Simulation summary

Crystal & Space group & System & Method & Remark & Result \\
\hline
trigonal FeGaGe₂ & No. 164 & - & DFT (r2SCAN) & the magnetic order is undecided & maximum atomic magnetic moment μ_max 2.71 μ_B; magnetisation μ0M 0.35 T; absolute spin polarisation at the Fermi level 38 %; energy by which FM order is favored over the best competing order 0.0 meV per magnetic atom \\
rhombohedral N₂PaRb & No. 166 & (0001) surface & DFT (r2SCAN) & may be polar & E_surf 1.31 J m⁻² \\